Computed values

r²SCAN's harmonic phonons, and in part a learned potential's expansion of a structure that it relaxed and DFT didn't gives chalcopyrite MgSiP2 a zero-point shift of the gap, with r2SCAN's phonons of -79 meV, a shift of the gap at 300 K from the static crystal's, with r2SCAN's phonons of -139 meV and a change of the gap with temperature near 300 K, with r2SCAN's phonons of -0.315 meV/K.

r²SCAN's harmonic phonons, and in part a learned potential's expansion of a structure that it relaxed and DFT didn't gives zinc-blende BeSe [F-43m] a zero-point shift of the gap, with r2SCAN's phonons of -133 meV, a shift of the gap at 300 K from the static crystal's, with r2SCAN's phonons of -180 meV and a change of the gap with temperature near 300 K, with r2SCAN's phonons of -0.280 meV/K.